Simulation summary

With rMS-RPBEl, we obtain for a neutral vacant Cu site (site 1 of 3) in Al$_5$Cu$_3$NiCo [P4mm] (calculated in a cell of 40 atoms) a density of states within about 0.4 eV of the Fermi level of 0.231 states/eV per atom, a spin polarisation near the Fermi level of 8.88 %, a net spin moment of the cell of 2.255 μB and a largest spin moment on one atom of 0.735 μB. With PET-OMAD-S (machine-learned potential), we obtain for the (110) AlPt$_5$Mg$_4$ surface [P4/mmm] (slab thickness = 8.3 Å) a surface energy of 1.48 J/m². Calculations on ordered Rb$_{0.5}$Na$_{0.5}$MgP [P4mm] with LDA yield a computed widest gap near the Fermi level of 1.058 eV and a computed gap between filled and empty levels of 1.058 eV. Calculations on substitutional Bi on the Te site (site 1 of 2) in W$_3$NbSe$_6$Te$_2$ [P3m1] (substituted fraction x = 1/6) with r2SCAN+rVV10 (remark: doubtful: the average over energy may be far from the value at the Fermi level itself, and can even change the other way) yield a density of states within about 0.4 eV of the Fermi level of 0.399 states/eV per atom. With LDA, we obtain for the (11$\bar{2}$0) ordered Mg$_{0.25}$Cd$_{0.75}$Se$_{0.25}$Te$_{0.75}$ surface [P3m1] (slab thickness = 9.0 Å) an ionization potential of 5.72 eV. With vdW-DF3-opt2, we obtain for AlY$_3$N [Cmcm] (remark: doubtful: it includes the strain energy of another functional's geometry) a formation energy of -0.96 eV per atom. Calculations on the (110) RhNaRb$_2$F$_6$ surface [Fm$\bar{3}$m] (slab thickness = 6.0 Å) with N12 yield an ionization potential of 4.85 eV. With r²SCAN, we obtain for the (110) body-centered tetragonal Ga surface (slab thickness = 6.0 Å) (remark: doubtful) a density of states within about 0.2 eV of the Fermi level of 0.413 states/eV per atom. With HSE06, we obtain for the (100) surface of BaY2NiO5 [Immm] (7.5 Å film) (remark: not the ground state) an electron affinity of 1.40 eV. Calculations on a (10$\bar{1}$1)-oriented slab of Sn$_4$Pd$_2$Ir (about 11 Å thick, orientation given in the ordered crystal's axes, with lead in place of the outermost tin) with HSE06 yield a density of states within about 0.2 eV of the Fermi level of 0.370 states/eV per atom. Calculations on the (010) MoW$_2$Nb surface [Immm] (slab thickness = 6.7 Å) with r2SCAN+SOC yield a computed band gap of 0.00 eV. Calculations on a (101)-oriented slab of PdNb (slab thickness ca. 9 Å, Miller indices {111} in the underlying cubic lattice, Ta substitution at the outermost Nb positions) with PBEsol yield a mean distance to the nearest neighbour of 2.741 Å, a height between the outermost atoms of 6.866 Å and a distance from a replaced site to the nearest atom of the rest of the film of 2.723 Å. Calculations on neutral Al on the Ge site (site 1 of 2) in Al$_2$Ge$_2$O$_7$ [P2$_1$/m] (calculated in a cell of 44 atoms) with DD-r2SCANH (remark: doubtful) yield a computed widest gap near the Fermi level of 4.205 eV. With PBEsol, we obtain for a (100)-oriented slab of IrLaMgGe$_2$ (≈12 Å thick, La → Sc substitution at the outermost La sites) a density of states within about 0.2 eV of the Fermi level of 0.518 states/eV per atom. With LDA, we obtain for HfNbAg [P4/nmm] a density of states within about 0.2 eV of the Fermi level of 0.804 states/eV per atom. Calculations on Hg substituting for Zn in ZrCuSiAs-type LaZnAsO [P4/nmm] (1 in 8) with HSE06 (remark: doubtful: it includes the strain energy of another functional's geometry) yield a substitution energy of 1.08 eV. Calculations on substitutional Se on the S site (4-fold site) in Pd$_3$S$_8$ [R$\bar{3}$] (substituted fraction x = 1/24) with GAM (remark: doubtful: it includes the strain energy of another functional's geometry) yield a substitution energy of 0.14 eV. Calculations on substitutional Si on the Al site in Ti$_2$Al$_2$BaO$_8$ [P$\bar{3}$] (substituted fraction x = 1/4) with PBEsol+DMFT yield a largest lasting moment of a d shell in the paramagnet of 0.965 μB and a largest instantaneous moment of a d shell of 1.370 μB. Calculations on substitutional C on the Se site in cinnabar-type HgSe (substituted fraction x = 1/12) with HSE06+D3(BJ) (remark: doubtful: it includes the strain energy of another functional's geometry) yield a substitution energy of 6.40 eV. With PBEsol, we obtain for substitutional Mo on the In site in CuAl2-type In$_2$Ag (substituted fraction x = 1/16) a density of states within about 0.4 eV of the Fermi level of 0.479 states/eV per atom, a spin polarisation near the Fermi level of -0.99 %, a net spin moment of the cell of 0.829 μB and a largest spin moment on one atom of 0.686 μB. Calculations on HfZrPt2AlBi [I-4] with PBEsol yield a volume of 20.9 Å³ per atom. With r²SCAN, we obtain for a neutral vacant Br site in Zn$_2$PBr [P$\bar{4}$m2] (32-atom cell, chemical potentials of the pure elements) a formation energy of 3.95 eV. With HSE06, we obtain for AlZnLa$_3$S$_7$ [P6$_3$] a computed widest gap near the Fermi level of 3.305 eV and a computed gap between filled and empty levels of 3.305 eV. Calculations on a neutral vacant Mn site in Cu$_2$Rh$_5$Mn [I4/mmm] (32-atom cell, chemical potentials of the pure elements) with LDA (remark: doubtful: it includes the strain energy of another functional's geometry) yield a formation energy of 2.95 eV. Calculations on AuAgK$_2$S$_2$ [C2/m] with optB86b-vdW yield a computed smallest direct gap of 2.307 eV. With MACE-MPA-0 (machine-learned potential), we obtain for a neutral S vacancy in Rb2Zn2OS2 [C2/m] (28-atom cell, from the pure elements) a formation energy of 3.43 eV. Calculations on neutral Al on the Ge site in Al$_6$CoGe$_2$ [P31m] (calculated in a cell of 27 atoms) with LDA yield a density of states within about 0.4 eV of the Fermi level of 0.270 states/eV per atom. With revPBE0, we obtain for a neutral vacant O site (site 2 of 4) in CuLa$_3$O$_6$ [Cmc2$_1$] (calculated in a cell of 40 atoms) a computed gap between filled and empty levels of 2.696 eV, a net spin moment of the cell of 6 μB and a largest spin moment on one atom of 0.954 μB. With PET-OMAD-S (machine-learned potential), we obtain for Al$_3$Cu$_{12}$Ge [Im$\bar{3}$m] a transverse speed of sound in a polycrystal of 2.379 km/s and an elastic Debye temperature of 347.5 K. Calculations on Te substituting for Ta in β-TaNO [P21/c] (12.5% Te) with r²SCAN yield a lattice constant a of 5.004 Å, a lattice constant b of 5.057 Å, a lattice constant c of 5.212 Å, a mean distance from the doped site to its 7 nearest neighbours of 2.137 Å and a change in volume per atom of 1.680 %. Calculations on NiMo$_3$ [Pm$\bar{3}$n] with OFR2 yield a density of states within about 0.4 eV of the Fermi level of 1.097 states/eV per atom. Calculations on substitutional In on the Te site in Rb$_2$TeCl$_6$ [I4/m] (substituted fraction x = 1/4) with r²SCAN yield a lattice constant a of 7.222 Å, a lattice constant c of 10.27 Å, a mean distance from the doped site to its 6 nearest neighbours of 2.527 Å and a change in volume per atom of -1.859 %.